First-principles data

With HSE06 ΔSCF on r²SCAN+rVV10 geometries, we obtain for a C atom (in C9H23HfN3; bonded to 3 H and C; one of 3 alike) of the adsorbed product of the step O-Hf(NEtMe)3* + H → O-Hf(NEtMe)2(NMeCHMe)* + H2 (earlier: Hf(NEtMe)4 binds at O-H and loses NEtMe as HNEtMe) on hydroxylated α-cristobalite SiO2(101) (single silanols, 4.9 OH/nm²) (areal coverage of 0.61 per square nanometer) (remark: not checked against measurements; the product may have lower forms) a C 1s BE shift referenced to C attached to 3 H and one C in TEMAHf vapor of -0.03 eV.